First-principles data

formula	case	functional	remark	¹⁷O quadrupole coupling C_Q (eQV_zz/h) [MHz]	η (EFG)
low-density non-crystalline InGaZnO4 (mass density 4.75 g/cm³)	O atom (bonded to 1 In, 1 Ga and 2 Zn; 3.84 Å from the defect) at interstitial H (charge +1; as a hydroxyl; nearest metals Ga at 2.5 Å, In at 2.8 Å, In at 2.9 Å, In at 3.0 Å and In at 3.0 Å)	r2SCAN	such values missed their lab check; a learned potential made the glass; includes a lasting rearrangement of the glass; the sign means little, as η is near 1	2.46	0.96